First-principles data

[optB88-vdW] HLaS₂ [No. 11], (110)-oriented surface, 10.1 Å film: CBM depth below vacuum = 1.73 eV
[MGGAC] CsORb [No. 160], (112̄0)-oriented surface, 4.1 Å film: CBM depth below vacuum = 0.63 eV